formula, space group, case, theory, remark, result
Ga₅P₂As₂Sb, "R3m, no. 160", -3% biaxial strain in the (0001) plane, PET-OMAD-S (machine-learned potential), -, energy difference ΔE with respect to the unstrained lattice 19.00 meV/atom; mean in-plane stress σ∥ (positive = tensile) -4.685 GPa
InAl₂PAs₂, "Imm2, no. 44", -2.4% biaxial strain in the (010) plane, GFN1-xTB (tight binding), -, energy difference ΔE with respect to the unstrained lattice 8.432 meV/atom; mean in-plane stress σ∥ (positive = tensile) -2.390 GPa
Cd₃ZnSe₄, "P3m1, no. 156", "+4.5% uniaxial strain along [11-20], other dimensions held", Stillinger-Weber (force field), -, energy difference ΔE with respect to the unstrained lattice 16.43 meV/atom; uniaxial stress σ (positive in tension) 4.283 GPa
Cs2ClBr, C2/m, +0.8% biaxial strain in the (001) plane, PBE, -, energy difference ΔE with respect to the unstrained lattice 0.286 meV/atom; mean in-plane stress σ∥ (positive = tensile) 0.157 GPa
Ni₃GeSi₂, "Pmm2, no. 25", -1% biaxial strain in the (001) plane, MACE-MPA-0 (machine-learned potential), -, energy difference ΔE with respect to the unstrained lattice 2.046 meV/atom; mean in-plane stress σ∥ (positive = tensile) -2.748 GPa
WMoTe₄, -, "2D sheet, +1% uniaxial strain along a shortest lattice vector", MACE-MPA-0 (machine-learned potential), -, energy difference ΔE with respect to the unstrained lattice 0.640 meV/atom; uniaxial stress (tension positive) 0.551 N/m
willemite-II Si3N4, I-43d, -0.5% biaxial strain in the (111) plane, PBE, -, energy difference ΔE with respect to the unstrained lattice 0.975 meV/atom; mean in-plane stress σ∥ (positive = tensile) -3.028 GPa
W₂Mo₂SeS₇, "Cm, no. 8", "+3% biaxial strain in the (100) plane, other dimensions held", PET-OMat-S+D3(BJ) (machine-learned potential), -, energy difference ΔE with respect to the unstrained lattice 25.49 meV/atom; mean in-plane stress σ∥ (positive = tensile) 7.299 GPa
wolframite-type scandium tantalate, "P2/c, no. 13", "-1.5% uniaxial strain along [100], other dimensions held", PET-OMat-S (machine-learned potential), -, energy difference ΔE with respect to the unstrained lattice 2.256 meV/atom; uniaxial stress σ (positive in tension) -4.028 GPa
TaWC₂, "P4/mmm, no. 123", +1.2% biaxial strain in the (001) plane, r2SCAN, doubtful, energy difference ΔE with respect to the unstrained lattice 8.089 meV/atom
trigonal tellurium, -, -1.5% biaxial strain in the (10-10) plane, PET-OMAD-S (machine-learned potential), -, energy difference ΔE with respect to the unstrained lattice 1.320 meV/atom; mean in-plane stress σ∥ (positive = tensile) -0.347 GPa
ZrGeTe, "P4/nmm, no. 129", -2.4% uniaxial strain along [001], PET-OMat-S+D3(BJ) (machine-learned potential), -, energy difference ΔE with respect to the unstrained lattice 5.802 meV/atom; uniaxial stress σ (positive in tension) -3.713 GPa
K₄ZnBiAs, "R3m, no. 160", +1% biaxial strain in the (10-10) plane, r2SCAN, -, energy difference ΔE with respect to the unstrained lattice 0.825 meV/atom; mean in-plane stress σ∥ (positive = tensile) 0.321 GPa
Cu5NiSn2, Pmm2, "+2.4% uniaxial strain along [001], other dimensions held", PBEsol, doubtful, energy difference ΔE with respect to the unstrained lattice 3.600 meV/atom
GaB₃N₂P₂, "Imm2, no. 44", -0.8% biaxial strain in the (010) plane, GFN1-xTB (tight binding), -, energy difference ΔE with respect to the unstrained lattice 1.696 meV/atom; mean in-plane stress σ∥ (positive = tensile) -2.441 GPa
In₂AsP, "P3m1, no. 156", +1% biaxial strain in the (0001) plane, PBEsol, -, energy difference ΔE with respect to the unstrained lattice 2.079 meV/atom; mean in-plane stress σ∥ (positive = tensile) 1.242 GPa
ScPb₂NbO₆, "Pmm2, no. 25", "+1.5% uniaxial strain along [010], other dimensions held", PBEsol, -, energy difference ΔE with respect to the unstrained lattice 1.983 meV/atom; uniaxial stress σ (positive in tension) 3.243 GPa
Pb₃CdSn₂S₆, "Cmmm, no. 65", "+1.5% biaxial strain in the (100) plane, other dimensions held", PBEsol, -, energy difference ΔE with respect to the unstrained lattice 4.890 meV/atom; mean in-plane stress σ∥ (positive = tensile) 2.174 GPa
In₂GaAlN₄, "Pc, no. 7", -1.6% biaxial strain in the (001) plane, PBEsol, -, energy difference ΔE with respect to the unstrained lattice 8.094 meV/atom; mean in-plane stress σ∥ (positive = tensile) -5.989 GPa
GaAl₃N₄, "R-3m, no. 166", -1.5% biaxial strain in the (11-20) plane, MACE-MPA-0 (machine-learned potential), -, energy difference ΔE with respect to the unstrained lattice 7.115 meV/atom; mean in-plane stress σ∥ (positive = tensile) -9.014 GPa
2H-silicon carbide, "P6₃mc, no. 186", -0.75% uniaxial strain along [11-20], PET-OMat-S (machine-learned potential), -, energy difference ΔE with respect to the unstrained lattice 0.900 meV/atom; uniaxial stress σ (positive in tension) -3.618 GPa
TaSi₂CGe₂, "P3m1, no. 156", "-4.5% biaxial strain in the (0001) plane, other dimensions held", MACE-MPA-0 (machine-learned potential), -, energy difference ΔE with respect to the unstrained lattice 37.84 meV/atom; mean in-plane stress σ∥ (positive = tensile) -8.557 GPa
cubic SrF2, Fm-3m, +0.5% biaxial strain in the (001) plane, PBE+D3(BJ), -, energy difference ΔE with respect to the unstrained lattice 0.198 meV/atom; mean in-plane stress σ∥ (positive = tensile) 0.652 GPa
GdCoNi₄, "Cmmm, no. 65", +1.5% uniaxial strain along [100], PET-OMat-S (machine-learned potential), -, energy difference ΔE with respect to the unstrained lattice 1.458 meV/atom; uniaxial stress σ (positive in tension) 2.264 GPa
In₆SbAs₂P₃, "P31m, no. 157", -1% biaxial strain in the (0001) plane, PBE, -, energy difference ΔE with respect to the unstrained lattice 2.031 meV/atom; mean in-plane stress σ∥ (positive = tensile) -1.135 GPa
Pb₃Hg₂Te₅, "C2/m, no. 12", +1.2% biaxial strain in the (100) plane, MACE-MPA-0 (machine-learned potential), -, energy difference ΔE with respect to the unstrained lattice 1.568 meV/atom; mean in-plane stress σ∥ (positive = tensile) 0.622 GPa
CoPt₃Cu₂, "P3m1, no. 156", "-4.5% biaxial strain in the (11-20) plane, other dimensions held", PBEsol, doubtful, energy difference ΔE with respect to the unstrained lattice 105.7 meV/atom
Ga3AlSb4, Cm, -1.2% biaxial strain in the (001) plane, PBEsol, -, energy difference ΔE with respect to the unstrained lattice 2.688 meV/atom; mean in-plane stress σ∥ (positive = tensile) -1.206 GPa
BaAu₄Bi₂, "R-3m, no. 166", -2% biaxial strain in the (0001) plane, PET-MAD-S 1.6 (machine-learned potential), doubtful: it relaxed to a cell whose proportions differ from the given one's by over 8%, energy difference ΔE with respect to the unstrained lattice 5.875 meV/atom; mean in-plane stress σ∥ (positive = tensile) -1.645 GPa
cubic lanthanum aluminate, -, -2% uniaxial strain along [001], PBEsol, -, energy difference ΔE with respect to the unstrained lattice 4.251 meV/atom; uniaxial stress σ (positive in tension) -6.403 GPa
InAlNSb, "P3m1, no. 156", "+2% uniaxial strain along [0001], other dimensions held", PET-OMat-S (machine-learned potential), -, energy difference ΔE with respect to the unstrained lattice 3.509 meV/atom; uniaxial stress σ (positive in tension) 2.413 GPa
In₃Te₂S, "P-3m1, no. 164", -1.5% biaxial strain in the (0001) plane, MACE-MPA-0 (machine-learned potential), -, energy difference ΔE with respect to the unstrained lattice 2.313 meV/atom; mean in-plane stress σ∥ (positive = tensile) -0.869 GPa